crystal	symmetry	case	functional	remark	result
HfIr2Sc	No. 221	-	MACE-MPA-0 (machine-learned potential)	-	compression modulus 166 GPa
FeNb2Ta3	No. 65	antiferromagnetic order between adjacent (110) planes	HSE06	doubtful: it includes the strain energy of another functional's geometry	energy relative to the ferromagnetically initialized state -64.04 meV per Fe atom